Calculated properties

* monoclinic ZrCl4 (space group C2/m): r2SCAN+rVV10 lowest optical phonon frequency 35 cm^-1, highest zone-centre vibrational frequency including the LO shift 432 cm^-1